Simulation summary

crystal  symmetry  theory  remark  onset of direct absorption at 1 per μm [eV]  theoretical onset above band gap [eV]  onset of direct absorption at 10 per μm [eV]  direct absorption at 589 nm [per μm]  efficiency of an ideal solar cell 0.5 μm thick by direct absorption [%]
NaTl(SeO4)2  C2/m  r2SCAN shifted to the HSE06 gap  -  4.16  0.87  4.69  0.00  0.3
C16H14CaO8  C2/c  r2SCAN+rVV10 shifted to the HSE06 gap  -  4.17  0.07  4.25  0.00  0.0
Ga(NH3)3F3  P2_1/c  r2SCAN+rVV10 shifted to the HSE06 gap  -  7.79  0.77  8.54  0.00  0.0
C8H12MnN10O2  Cc  r2SCAN+rVV10 shifted to the HSE06 gap  -  4.47  0.01  5.99  0.00  0.0
C10H11NOS  P-1  r2SCAN+rVV10 shifted to the HSE06 gap  -  4.93  0.13  5.07  0.00  0.0
FeAlTiO5  Cmc2_1  r2SCAN+U shifted to the HSE06 gap  -  3.90  0.21  4.28  0.00  0.1
Na3ScU2N6  C2/m  r2SCAN shifted to the HSE06 gap  -  2.89  0.27  3.26  0.00  5.3
TlPu(CO3)2  C2/c  r2SCAN shifted to the HSE06 gap  -  3.61  0.01  5.63  0.00  0.5
CaEuAl3O7  P2_1  r2SCAN shifted to the HSE06 gap  -  3.24  0.02  3.33  0.00  2.6
Cs2SrAs2O6  R-3m  r2SCAN shifted to the HSE06 gap  -  5.08  0.02  5.54  0.00  0.0
YScO3  P6_3cm  r2SCAN shifted to the HSE06 gap  -  5.69  0.81  6.55  0.00  0.0
CsScSiS4  P2_1/m  r2SCAN+rVV10 shifted to the HSE06 gap  -  3.20  0.19  3.99  0.00  2.4
RbPuO4  P2_1/c  r2SCAN shifted to the HSE06 gap  -  3.33  0.13  3.52  0.00  2.1
Ca2SeBr2  P-3m1  r2SCAN+rVV10 shifted to the HSE06 gap  -  4.90  0.66  4.98  0.00  0.0
NH4Li(NH3)4PNH2S3·NH3  P-1  r2SCAN+rVV10 shifted to the HSE06 gap  -  4.83  0.35  5.46  0.00  0.0
Ba2Bi2CuMgF14  C2/c  r2SCAN shifted to the HSE06 gap  -  7.26  2.49  8.10  0.00  0.0
K3Tm2BiSe6  C2/m  r2SCAN+rVV10 shifted to the HSE06 gap  4f levels left out  3.56  0.22  3.67  0.00  0.9
CoPO4  I-4  r2SCAN+U shifted to the HSE06 gap  -  3.22  0.16  3.29  0.00  2.5
Th(C2O4)2·4H2O  C2/c  r2SCAN+rVV10 shifted to the HSE06 gap  -  5.48  0.45  6.11  0.00  0.0
Cs2Sr2NpO6  C2/m  r2SCAN shifted to the HSE06 gap  -  5.32  1.03  5.39  0.00  0.0
Pb6O4(BO3)(NO3)  Pmmn  r2SCAN+rVV10 shifted to the HSE06 gap  -  4.00  0.82  4.49  0.00  0.4
M-Nb2O5  -  r2SCAN shifted to the HSE06 gap  -  4.12  1.26  4.49  0.00  0.2
NaGa2VO6  C2/c  r2SCAN shifted to the HSE06 gap  -  4.57  0.20  4.89  0.00  0.0
Na3SmDy2S6  C2/m  r2SCAN shifted to the HSE06 gap  4f levels left out  3.92  0.76  3.98  0.00  0.1
CaPtF6  C2/m  r2SCAN shifted to the HSE06 gap  -  5.03  0.17  7.46  0.00  0.0
CsUNbO6  P21/c  r2SCAN shifted to the HSE06 gap  -  4.30  0.02  4.64  0.00  0.0
K2O2  Cmce  r2SCAN shifted to the HSE06 gap  -  4.37  0.25  4.94  0.00  0.0
C11H13FO4  C2  r2SCAN+rVV10 shifted to the HSE06 gap  -  5.19  0.01  5.19  0.00  0.0
Li2NpZrO6  R3  r2SCAN shifted to the HSE06 gap  -  4.55  0.65  4.76  0.00  0.0
CeCr(BO3)2  R-3  r2SCAN+U shifted to the HSE06 gap  -  5.39  1.75  5.67  0.00  0.2
Ba2Bi2O5  P2_1/c  r2SCAN shifted to the HSE06 gap  -  3.17  0.24  3.96  0.00  3.1
LaSiBO5 stillwellite  P3_121  r2SCAN shifted to the HSE06 gap  -  7.17  0.07  7.93  0.00  0.0